Task: estimate the HSE06-D3(BJ)//r²SCAN+rVV10 result for the reaction MoCl5 → MoCl4* + Cl* on monoclinic HfO₂(1̄11) hydroxylated to 2.3 OH/nm² at terminal sites and 2.3 OH/nm² at bridging sites (slab cell with a surface area of 1.31 nm²) (remark: r2SCAN+rVV10 missed its lab check on barriers; a higher saddle may lie on the way; an unconfirmed saddle; other bonds change too; the saddle covers only part of the step; the saddle may be that of another motion).
Answer: TS energy relative to separated reactants -3.33 eV